First-principles data

compound & case & theory & remark & result \\
\hline
Ru(0001), with a quarter layer of O in hcp hollows (2×2) & Si atom (bonded to 3 H, and to 3 Ru of the surface) of intact adsorbed SiH3, coverage 0.99 per nm² & r²SCAN ΔSCF on r²SCAN+rVV10 geometries & not checked against measurements; at best metastable, as a reacted form is lower & core-level Si 2p3/2 binding-energy shift (relative to Si bonded to 4 H in gaseous SiH4, after adding the adsorbate-free surface's work function) -2.49 eV; initial-state part of the Si 2p3/2 shift (relative to Si bonded to 4 H in gaseous SiH4, after adding the adsorbate-free surface's work function) 1.07 eV; final-state (screening) part of the Si 2p3/2 shift (relative to Si bonded to 4 H in gaseous SiH4, after adding the adsorbate-free surface's work function) -3.56 eV \\
(0001) surface of β-Si$_{3}$N$_{4}$ with NH$_{2}$ and NH coverages of 6.0 and 6.0 nm⁻² & Si atom (in ClH7HfN3Si; bonded to 2 H, 2 N and Cl) of the adsorbed product of the step Hf-N-H* + SiH2Cl2 → Hf-N-SiH2Cl* + HCl (earlier: HfCl4 binds at N-H and loses Cl as HCl, then NH3 replaces the grafted group's Cl with NH2, releasing HCl (three times)), coverage 0.67 × 10¹⁴ cm⁻² & PBEsol ΔSCF on r²SCAN+rVV10 geometries & not checked against measurements; the product may have lower forms & core-level Si 2p3/2 binding-energy shift (relative to Si bonded to 2 H and 2 Cl in gaseous SiH2Cl2) -4.76 eV \\
HfO$_{2}$($\bar{1}$11) (monoclinic, clean surface) & Si atom (in C3H9Si; bonded to 3 C, and to O of the surface) of reacted SiMe3(NHSiMe3) (split into C3H9Si (on O) and C3H10NSi (on Hf)), coverage 0.76 × 10¹⁴ cm⁻² & HSE06 ΔSCF on r²SCAN+rVV10 geometries & not checked against measurements; other products may be lower & core-level Si 2p3/2 binding-energy shift (relative to Si bonded to N and 3 C in gaseous SiMe3(NHSiMe3)) 0.28 eV \\
hydroxylated w-ZnO(0001) with a bridging OH coverage of 5.6 nm⁻² & Si atom (in Cl3Si; bonded to 3 Cl, and to O of the surface) of reacted SiCl4 (split into Cl3Si (on O) and Cl (on Zn)), coverage 0.92 × 10¹⁴ cm⁻² & HSE06 ΔSCF on r²SCAN+rVV10 geometries & not checked against measurements; the slab has an unscreened polarization field; other products may be lower & core-level Si 2p3/2 binding-energy shift (relative to Si bonded to 4 Cl in gaseous SiCl4) -3.72 eV \\
TiN(100) (clean surface) & Si atom (bonded to 3 H and N; one of 2 alike) of intact adsorbed trisilylamine, coverage 0.86 × 10¹⁴ cm⁻² & r²SCAN ΔSCF on r²SCAN+rVV10 geometries & not checked against measurements; at best metastable, as a reacted form is lower & core-level Si 2p3/2 binding-energy shift (relative to Si bonded to 3 H and N in gaseous SiH3(NSi2H6), after adding the adsorbate-free surface's work function) -2.20 eV; initial-state part of the Si 2p3/2 shift (relative to Si bonded to 3 H and N in gaseous SiH3(NSi2H6), after adding the adsorbate-free surface's work function) 0.04 eV; final-state (screening) part of the Si 2p3/2 shift (relative to Si bonded to 3 H and N in gaseous SiH3(NSi2H6), after adding the adsorbate-free surface's work function) -2.24 eV \\
adsorbate-free Ir(111) & Si atom (in C6H18N3Si; bonded to 3 N, and to Ir of the surface) of reacted SiH(NMe2)3 (split into C6H18N3Si (on Ir) and H (on Ir)), coverage 0.98 × 10¹⁴ cm⁻² & r²SCAN ΔSCF on r²SCAN+rVV10 geometries & not checked against measurements; other products may be lower & core-level Si 2p3/2 binding-energy shift (relative to Si bonded to H and 3 N in gaseous SiH(NMe2)3, after adding the adsorbate-free surface's work function) 0.32 eV; initial-state part of the Si 2p3/2 shift (relative to Si bonded to H and 3 N in gaseous SiH(NMe2)3, after adding the adsorbate-free surface's work function) 2.86 eV; final-state (screening) part of the Si 2p3/2 shift (relative to Si bonded to H and 3 N in gaseous SiH(NMe2)3, after adding the adsorbate-free surface's work function) -2.54 eV \\
hydroxylated bixbyite Y2O3(111), with 3.1 bridging OH per nm² & Si atom (in C3H9Si; bonded to 3 C, and to O of the surface) of the adsorbed product of the step O-H* + SiMe3(NMe2) → O-SiMe3* + HNMe2, coverage 0.52 per nm² & PBEsol ΔSCF on r²SCAN+rVV10 geometries & not checked against measurements; the product may have lower forms & core-level Si 2p3/2 binding-energy shift (relative to Si bonded to N and 3 C in gaseous SiMe3(NMe2)) -1.00 eV \\
clean CoSi$_{2}$(111) surface with Si–Co–Si trilayer termination & Si atom (bonded to 3 H and N; one of 3 alike) of intact adsorbed trisilylamine, coverage 0.91 × 10¹⁴ cm⁻² & PBEsol ΔSCF on r²SCAN+rVV10 geometries & not checked against measurements; at best metastable, as a reacted form is lower & core-level Si 2p3/2 binding-energy shift (relative to Si bonded to 3 H and N in gaseous SiH3(NSi2H6), after adding the adsorbate-free surface's work function) -0.85 eV \\
(101)-oriented α-cristobalite SiO$_{2}$ with a single-silanol surface concentration of 4.9 × 10¹⁴ cm⁻² & Si atom (in a molecule with no bond to the surface; bonded to 2 N and 2 C) of intact adsorbed SiMe2(NMe2)2, coverage 0.61 × 10¹⁴ cm⁻² & PBEsol ΔSCF on r²SCAN+rVV10 geometries & not checked against measurements & core-level Si 2p3/2 binding-energy shift (relative to Si bonded to 2 N and 2 C in gaseous SiMe2(NMe2)2) 0.50 eV \\
clean α-Al$_{2}$O$_{3}$(0001) surface & Si atom (bonded to H and 3 C) of intact adsorbed SiHMe3, coverage 0.73 × 10¹⁴ cm⁻² & HSE06 ΔSCF on r²SCAN+rVV10 geometries & not checked against measurements; at best metastable, as a reacted form is lower & core-level Si 2p3/2 binding-energy shift (relative to Si bonded to H and 3 C in gaseous SiHMe3) 0.40 eV \\
bare Rh(111) & Si atom (in H3NSi3; bonded to H and N, and to 3 Rh of the surface; one of 3 alike) of reacted trisilylamine (split into H3NSi3 (on Rh) and 6 × H (on Rh)), coverage 1.01 per nm² & r²SCAN ΔSCF on r²SCAN+rVV10 geometries & not checked against measurements; other products may be lower & core-level Si 2p3/2 binding-energy shift (relative to Si bonded to 3 H and N in gaseous SiH3(NSi2H6), after adding the adsorbate-free surface's work function) -2.39 eV; initial-state part of the Si 2p3/2 shift (relative to Si bonded to 3 H and N in gaseous SiH3(NSi2H6), after adding the adsorbate-free surface's work function) 1.03 eV; final-state (screening) part of the Si 2p3/2 shift (relative to Si bonded to 3 H and N in gaseous SiH3(NSi2H6), after adding the adsorbate-free surface's work function) -3.42 eV \\
Si(100)-p(2×2) (clean, buckled dimers) & Si atom (in Cl5Si2; bonded to 3 Cl and Si) of reacted Si2Cl6 (split into Cl5Si2 (on Si) and Cl (on Si)), coverage 0.85 × 10¹⁴ cm⁻² & HSE06 ΔSCF on r²SCAN+rVV10 geometries & not checked against measurements; other products may be lower & core-level Si 2p3/2 binding-energy shift (relative to Si bonded to 3 Cl and Si in gaseous Si2Cl6) -1.32 eV \\
(2×1)-reconstructed Ge(100) surface with one Ge–SH and one Ge–H per dimer, all Ge–SH on the same side of the row & Si atom (in C3H9Si; bonded to 3 C, and to S of the surface) of the adsorbed product of the step S-H* + SiMe3(NMe2) → S-SiMe3* + HNMe2, coverage 0.78 × 10¹⁴ cm⁻² & HSE06 ΔSCF on r²SCAN+rVV10 geometries & not checked against measurements; the product may have lower forms & core-level Si 2p3/2 binding-energy shift (relative to Si bonded to N and 3 C in gaseous SiMe3(NMe2)) -0.42 eV \\
AlN(10$\bar{1}$0) (clean surface) & Si atom (in SiH3; bonded to 3 H, and to N of the surface) of reacted SiH4 (split into SiH3 (on N) and H (on Al)), coverage 1.08 × 10¹⁴ cm⁻² & r²SCAN ΔSCF on r²SCAN+rVV10 geometries & not checked against measurements; other products may be lower & core-level Si 2p3/2 binding-energy shift (relative to Si bonded to 4 H in gaseous SiH4) -0.80 eV; initial-state part of the Si 2p3/2 shift (relative to Si bonded to 4 H in gaseous SiH4) 1.05 eV; final-state (screening) part of the Si 2p3/2 shift (relative to Si bonded to 4 H in gaseous SiH4) -1.85 eV \\
RuAl(110) (clean surface) & Si atom (in H4NSi3; bonded to 2 H and N, and to Ru of the surface) of reacted trisilylamine (split into H4NSi3 (on Al and Ru) and 5 × H (on Ru)), coverage 1.00 × 10¹⁴ cm⁻² & PBEsol ΔSCF on r²SCAN+rVV10 geometries & not checked against measurements; other products may be lower & core-level Si 2p3/2 binding-energy shift (relative to Si bonded to 3 H and N in gaseous SiH3(NSi2H6), after adding the adsorbate-free surface's work function) -2.90 eV \\
bare NiAl(110) & Si atom (in Cl3Si; bonded to 3 Cl, and to Ni of the surface) of reacted SiCl4 (split into Cl3Si (on Al and Ni) and Cl (on Al and Ni)), coverage 1.08 per nm² & PBEsol ΔSCF on r²SCAN+rVV10 geometries & not checked against measurements; other products may be lower & core-level Si 2p3/2 binding-energy shift (relative to Si bonded to 4 Cl in gaseous SiCl4, after adding the adsorbate-free surface's work function) -3.61 eV \\
adsorbate-free Mo(110) & Si atom (bonded to 4 Mo of the surface) of reacted SiCl2 (split into Si (on Mo) and 2 × Cl (on Mo)), coverage 0.89 × 10¹⁴ cm⁻² & RPBE ΔSCF on r²SCAN+rVV10 geometries & not checked against measurements; other products may be lower & core-level Si 2p3/2 binding-energy shift (relative to Si bonded to 2 Cl in gaseous SiCl2, after adding the adsorbate-free surface's work function) -6.41 eV \\
adsorbate-free Co(0001) & Si atom (in SiH3; bonded to 3 H, and to 3 Co of the surface) of reacted SiH4 (split into SiH3 (on Co) and H (on Co)), coverage 1.19 × 10¹⁴ cm⁻² & RPBE ΔSCF on r²SCAN+rVV10 geometries & not checked against measurements; other products may be lower & core-level Si 2p3/2 binding-energy shift (relative to Si bonded to 4 H in gaseous SiH4, after adding the adsorbate-free surface's work function) -2.59 eV \\
bare W(110) & Si atom (in H7NSi3; bonded to 2 H and N, and to 2 W of the surface; Si-N 1.82 Å, Si-surface W 2.53 to 2.65 Å) of reacted trisilylamine (split into H8NSi3 (on W) and H (on W)), coverage 0.88 per nm² & r²SCAN ΔSCF on r²SCAN+rVV10 geometries & not checked against measurements; other products may be lower & core-level Si 2p3/2 binding-energy shift (relative to Si bonded to 3 H and N in gaseous SiH3(NSi2H6), after adding the adsorbate-free surface's work function) -1.65 eV; initial-state part of the Si 2p3/2 shift (relative to Si bonded to 3 H and N in gaseous SiH3(NSi2H6), after adding the adsorbate-free surface's work function) 1.39 eV; final-state (screening) part of the Si 2p3/2 shift (relative to Si bonded to 3 H and N in gaseous SiH3(NSi2H6), after adding the adsorbate-free surface's work function) -3.04 eV \\
Si0.5Ge0.5(100)-(2×1), with one H on each dimer atom & Si atom (in SiH2; bonded to 2 H, and to Si and Ge of the surface) of reacted SiH2 (inserted into a surface Ge-Si bond), coverage 0.82 per nm² & r²SCAN ΔSCF on r²SCAN+rVV10 geometries & not checked against measurements; one random arrangement of the alloy; other products may be lower & core-level Si 2p3/2 binding-energy shift (relative to Si bonded to 2 H in gaseous SiH2) -3.83 eV; initial-state part of the Si 2p3/2 shift (relative to Si bonded to 2 H in gaseous SiH2) -0.43 eV; final-state (screening) part of the Si 2p3/2 shift (relative to Si bonded to 2 H in gaseous SiH2) -3.40 eV \\
bare MgO(100) & Si atom (in C3H9Si; bonded to 3 C, and to O of the surface) of reacted SiMe3Cl (split into C3H9Si (on O) and Cl (on Mg)), coverage 0.71 per nm² & PBEsol ΔSCF on r²SCAN+rVV10 geometries & not checked against measurements; other products may be lower & core-level Si 2p3/2 binding-energy shift (relative to Si bonded to 3 C and Cl in gaseous SiMe3Cl) -1.38 eV \\
InGaZnO$_{4}$ (amorphous, bare surface) & Si atom (in ClH2Si; bonded to 2 H and Cl, and to O of the surface) of reacted SiH2Cl2 (split into ClH2Si (on O and Zn) and Cl (on Ga)), coverage 0.86 × 10¹⁴ cm⁻² & HSE06 ΔSCF on r²SCAN+rVV10 geometries & not checked against measurements; one small patch, and a learned potential made the glass; other products may be lower & core-level Si 2p3/2 binding-energy shift (relative to Si bonded to 2 H and 2 Cl in gaseous SiH2Cl2) -0.71 eV \\
clean (100) facet of the cubic polymorph of TaN (distorted structure) & Si atom (in C3H9Si; bonded to 3 C, and to N of the surface) of reacted SiMe3(NMe2) (split into C3H9Si (on N) and C2H6N (on Ta)), coverage 0.65 × 10¹⁴ cm⁻² & RPBE ΔSCF on r²SCAN+rVV10 geometries & not checked against measurements; the thin slab distorts; the surface is metastable, as it has a lower form; the slab is probably too thin, so it may be 0.4 eV off; other products may be lower & core-level Si 2p3/2 binding-energy shift (relative to Si bonded to N and 3 C in gaseous SiMe3(NMe2), after adding the adsorbate-free surface's work function) -1.23 eV \\
pristine (010) facet of Pnma NiSi (smallest lattice constant b) & Si atom (bonded to C and 3 Cl, and to Si of the surface) of intact adsorbed SiMeCl3, coverage 0.89 × 10¹⁴ cm⁻² & RPBE ΔSCF on r²SCAN+rVV10 geometries & not checked against measurements; the thin slab distorts; the surface is metastable, as it has a lower form; at best metastable, as a reacted form is lower & core-level Si 2p3/2 binding-energy shift (relative to Si bonded to C and 3 Cl in gaseous SiMeCl3, after adding the adsorbate-free surface's work function) -3.07 eV \\
ZrO$_{2}$($\bar{1}$11) (monoclinic, clean surface) & Si atom (in SiH3; bonded to 3 H, and to O of the surface) of reacted Si2H6 (split into SiH3 (on O) and SiH3 (on Zr)), coverage 0.75 × 10¹⁴ cm⁻² & PBEsol ΔSCF on r²SCAN+rVV10 geometries & not checked against measurements; other products may be lower & core-level Si 2p3/2 binding-energy shift (relative to Si bonded to 3 H and Si in gaseous Si2H6) -0.52 eV \\